## monoclinic NaBiSn₂Br₈ (sodium bismuth tin bromide) in No. 10
r²SCAN+rVV10 results
volume: 33.6 Å³/atom